DFT results

1. the gas-phase reaction BMe3(PH3) → BMe3 + PH3: PBE0-D3(BJ) B-P bond length to the leaving ligand in the reactant 2.006 Å, overall Wiberg-Mayer bond order between the leaving ligand and the rest of the complex 0.79, reciprocal of the compliance constant of the bond that breaks 85 N/m, q_Bader(leaving ligand) in the reactant 0.11 e, electronic bond dissociation energy without fragment relaxation 96 kJ/mol
2. wurtzite GaN with Be on 8.33% of the cation sites and O on 8.33% of the anion sites, cell relaxed to zero stress, single Ga44Be4N44O4 SQS, lowest-energy polarization inversion path found with no imposed uniformity, 48 f.u.: r2SCAN+rVV10 (remark: not checked against measurements) ferroelectric switching barrier 114.7 meV per formula unit
3. hydroxylated (-111) surface of monoclinic HfO2 with 2.3 terminal and 2.3 bridging OH groups per nm², C atom (bonded to H, C and N; one of 2 alike) of intact adsorbed 1,3-dimethylimidazol-2-ylidene, at a coverage of 0.76/nm²: HSE06 ΔSCF on r2SCAN+rVV10 geometries (remark: not checked against measurements) core-level C 1s binding-energy shift (relative to C bonded to H, C and N in gaseous IMe) 0.42 eV
4. pair of neutral Ca and Sr atoms in vacuum, lowest-lying state found, classical elastic scattering, repulsive part of the interaction, vs. relative kinetic energy: scalar-relativistic LDA (remark: not checked against measurements) σ_m at 100 eV 4.37 Å², σ_m at 300 eV 2.54 Å², σ_m at 1000 eV 1.25 Å², σ_m at 3000 eV 0.602 Å²
5. amorphous 1:3:2 indium-gallium-zinc oxide, O atom (neighbours Ga at 1.88 Å (which has 4 O), Ga at 1.91 Å (4 O), Ga at 1.96 Å (5 O)), quenched structure 4, no defects, broadening of 1 eV, energy axis shifted so the ZnO peak matches experiment: LAK with a full core hole on r2SCAN geometries (remark: such values missed their lab check; a learned potential made the glass) oxygen K-edge photoabsorption onset (defined by σ reaching 0.25 Mb) 532.77 eV, spectral centroid E_c of the oxygen K-edge absorption in the range 528 to 548 eV 538.86 eV, O K-edge XANES peak energy (peak 1 of 3) 534.3 eV, energy of the 2nd of 3 peaks in the O K-edge XANES 538.5 eV, energy of the 3rd of 3 absorption maxima at the oxygen K edge 544.5 eV
6. 3C-SiC (F-43m), Co on C's site, charge +1, Co relaxed off the site, like an interstitial beside a vacancy: r2SCAN + T-matrix (remark: not checked against measurements; the defect's scattering is probably a little low; a weak resonance can come from the cell's size) frequency of resonant phonon scattering 3.0 THz
7. SiO2/Si(001) interface (model 3), Si dangling bond (backed by three Si, a model of the Pb1 centre) near the interface, 1.0 Å into the Si from interface 1, total charge 0, reaction: Si• + H2 → Si-H + H: HISS (remark: one path at one site in one model; the same calculation in HSE06 missed its lab check) activation barrier in the forward direction 1.20 eV, reverse barrier 0.16 eV, reaction energy (negative = exothermic) 1.04 eV
8. gaseous SnMe3(SiH3), name: trimethyl(silyl)tin: ωB97M-V without VV10//ωB97X-D3(BJ) molecular dipole moment 0.85 D
9. orthorhombic RhSi (No. 62), Cu(Si): LAK + defect scattering theory (remark: not checked against measurements; only the initial slope, as a whole at.% may add far less) direction-averaged residual resistivity per atomic percent in the dilute limit 184 μΩ cm per at.%
10. diamond cubic Si, Cr(i) diffusion, path: the lowest for long-range travel, charge +1: r²SCAN (remark: this method missed its lab check) diffusion barrier at -1.5% volume change under isotropic (hydrostatic) strain 0.842 eV, diffusion barrier at +1.5% volume change under isotropic (hydrostatic) strain 0.729 eV, diffusion barrier with -2% equibiaxial strain applied in the (001) plane (most favourable orientation) 0.881 eV, diffusion barrier with +2% equibiaxial strain applied in the (001) plane (most favourable orientation) 0.691 eV, E_m under [110] uniaxial stress at -1% strain (most favourable orientation) 0.791 eV, E_m under [110] uniaxial stress at +1% strain (most favourable orientation) 0.748 eV
11. NiSi (bare (010) surface, Pnma, b = shortest axis), etch step CHF3(g) → CHF2 (on 1 Si) + F (on 1 Si) (CHF3 breaking its C-F bond), lateral cell area of 1.13 nm²: r2SCAN+rVV10 (remark: a structure isn't fully relaxed; the surface is metastable, as it has a lower form) fluorine-carbon distance in the transition-state geometry, for the bond that breaks 1.90 Å, lower limit of the imaginary vibrational frequency at the transition state 339 cm⁻¹
12. gaseous Sn(CH2tBu)Cl3, name: trichloro(neopentyl)tin: ωB97X-D3(BJ) Hirshfeld partial charge on tin 0.53 e, Hirshfeld charge on the neopentyl ligand 0.04 e, Hirshfeld partial charge on each chlorine atom -0.18 e
13. wurtzite GaN (P63mc), Mn on Ga's site, net spin 2 μB at charge +2 and 3 μB at charge +1: r2SCAN + one-dimensional multiphonon theory with HSE06 coupling (remark: from an extrapolated curve; other routes probably dominate; such values missed their lab check badly, and real capture can be far faster) direct NMP electron capture cross section, 300 K, charge state +2 4e-22 cm²
14. complexation reaction [Ga(H2O)6]³⁺ + C3H5NO2S²⁻ = [Ga(C3H5NO2S)(H2O)3]⁺ + 3 H2O in water, ligand, in any protonation state: L-cysteinate: r2SCAN-D4/SMD//B3LYP-D4 with 12 explicit outer waters (remark: the same calculation in ωB97M-V/SMD missed its lab check; the method's mean absolute error on like measurements is 1.9 log units) log₁₀ K_bind (25 °C) 14.9
15. gaseous Al(SiH3)⁺, doublet, cation of: (silyl)aluminium: ωB97X-D3(BJ) zero-point energy 0.650 eV, lowest normal-mode frequency (harmonic) 280 cm⁻¹, highest ν_harm 2308 cm⁻¹
16. a free-standing (010) film of 10 cation layers cut from θ (C2/m) Al2O3, indexed on a 11.8 × 2.9 × 5.6 Å cell, bare: r2SCAN+rVV10 (remark: not checked against measurements) CN_eff (cation layer 1 from the surface, two-face average) 3.7, CN_eff (cation layer 2 from the surface, two-face average) 4.3, CN_eff (cation layer 3 from the surface, two-face average) 4.8, CN_eff (cation layer 4 from the surface, two-face average) 4.9, CN_eff (cation layer 5 from the surface, two-face average) 4.9
17. an O vacancy in amorphous In-Ga-Zn oxide (In:Ga:Zn = 3:2:1), 174-atom sample no. 4: HSE (remark: a learned potential made the glass; not checked against measurements; corrected for the glass's own relaxation; a lower path may be missing) E_m (long-range, from the deepest site), q = +2 1.60 eV
18. amorphous SiO2 with 4.1×10¹⁴ OH/cm², reaction [C5H13O2Si]* + Mo(CO)6 → [C5H13O2Si]Mo(CO)5* + CO at a full inhibitor layer of trimethoxy(propyl)silane (bound by Si(nPr)(OMe)3 + H* → SiC5H13O2* + CH4O; 2.8 per nm²), 10 Pa gas pressure, 1.45 nm² cell: transition-state theory on r2SCAN+rVV10 (remark: not checked against measurements; one patch of a glass that a learned potential made; the slab has a lower form; with estimated vibrations) log10 of the site-normalized net reaction rate in s⁻¹ at 150 °C, with competing channels neglected -14.2, log10 of the site-normalized net reaction rate in s⁻¹ at 250 °C, with competing channels neglected -11.6, log10 of the site-normalized net reaction rate in s⁻¹ at 350 °C, with competing channels neglected -9.8
19. clean Ru(0001), reaction Ru(PhEt)(Et-chd) → Ru(PhEt)* + Et-chd* (Ru(PhEt)(Et-chd) = (1-ethyl-1,4-cyclohexadiene)(ethylbenzene)ruthenium) at a full inhibitor layer of aniline (bound by aniline → C6H6N* + ½ H2; 1.9 per nm²), lateral cell area: 1.57 nm²: rev-vdW-DF2//r2SCAN+rVV10 (remark: not checked against measurements; a spectator ligand has slipped on or left its metal; its electronic state is in doubt; the inhibitors move aside, over an unknown barrier) reaction energy with the products still adsorbed, referenced to the separated reactants 0.00 eV
20. amorphous 1:1:4 indium-gallium-zinc oxide, O atom (bonded to 4 Zn; 3.37 Å from the defect) at interstitial H (charge -1; as H on metal; nearest metals Zn at 1.6 Å, Zn at 1.9 Å, Zn at 2.6 Å, Zn at 2.8 Å and Zn at 2.9 Å): HSE06 on r2SCAN geometries (remark: such values missed their lab check; a learned potential made the glass; usually not the lowest form at this charge; includes a lasting rearrangement of the glass) ¹⁷O quadrupolar coupling constant C_Q 3.07 MHz
21. (0001) surface of β-Si3N4 bearing 6.0 NH2 and 6.0 NH per square nanometer, band of the scissor of NH2 bonded to two Si (one mode per cell) at the reacting site after the step N-H* + MoCl5 → N-MoCl4* + HCl, lateral cell size 1.5 nm²: GGA-PBEsol (remark: not checked against measurements; the product may have lower forms) IR intensity per cell from the dynamic dipole normal to the surface 15 km/mol
22. intermediate of the gas-phase silylation Pt(acac)2 + SiH4 → Pt(SiH3)(acac) + Hacac, singlet, whose only reacting bonds are the old Pt-O and the new Pt-Si; Hacac: acetylacetone (enol), acac: acetylacetonate: PBE0-D3(BJ)//ωB97X-D3(BJ) (remark: not checked against measurements) relative enthalpy at 298 K (vs. separated reactants) -38.5 kJ/mol
23. gas-phase reaction MoO2Cl2 + HF → MoO2FCl + HCl: transition-state theory on ωB97M-V//PBE0-D3(BJ) (remark: not checked against measurements; the barrier from the reactants' complex may be much higher) log10 of the pseudo-first-order rate constant in s⁻¹ at 100 Pa of co-reactant and 200 °C -1.8, log10 of the pseudo-first-order rate constant in s⁻¹ at 100 Pa of co-reactant and 300 °C -1.0, log10 of the pseudo-first-order rate constant in s⁻¹ at 100 Pa of co-reactant and 400 °C -0.5
24. InGaZnO4 in the amorphous state, O atom (neighbours Ga at 1.85 Å (which has 4 O), Zn at 1.89 Å (3 O), Zn at 1.98 Å (4 O); 3.93 Å from the defect) at an O vacancy (charge +2; the missing O was bonded to 2 Ga and 1 Zn; nearest metals Zn at 1.8 Å, Ga at 2.2 Å, Ga at 2.3 Å, Zn at 2.9 Å and Zn at 3.4 Å), spectral broadening 1 eV, measured ZnO peak used as the energy calibration standard: LAK with a full core hole on r2SCAN geometries (remark: such values missed their lab check; a learned potential made the glass) oxygen K-edge photoabsorption onset (defined by σ reaching 0.25 Mb) 531.90 eV, spectral centroid E_c of the oxygen K-edge absorption in the range 528 to 548 eV 538.38 eV, O K-edge XANES peak energy (peak 1 of 3) 532.9 eV, energy of the 2nd of 3 peaks in the O K-edge XANES 535.7 eV, energy of the 3rd of 3 absorption maxima at the oxygen K edge 541.2 eV